When the reaction Mo(CH2CHCH2)Cp(CO)2* → Mo(CH2CHCH2)Cp(CO)* + CO* on Mo(110) precovered with 1.1 (Cp) per nm² (A = 1.75 nm²) is calculated with harmonic transition-state theory on r²SCAN+rVV10//rev-vdW-DF2 (remark: the same calculation in rev-vdW-DF2 missed its lab check on clean surfaces' barriers; may be too fast, as any rise to the separated fragments isn't counted), the log10 γ (reaction probability per gas-phase collision with the surface, no blocking by the layer, 300 °C) is 0.0. When the reaction Ru(acac)3* → Ru(acac)2* + acac* on Ru(0001) precovered with 0.6 acac per nm² (1.59 nm² cell, acac: acetylacetonate) is calculated with harmonic transition-state theory on rev-vdW-DF2 (remark: this method missed its lab check on clean surfaces' barriers; the barrier may be too high, as the path starts above the reactants' lowest state; any barrier to entering the layer is left out; DFT didn't follow the whole path; may be too fast, as any rise to the separated fragments isn't counted), the log10 γ (reaction probability per gas-phase collision with the surface, no blocking by the layer, 300 °C) is 0.0.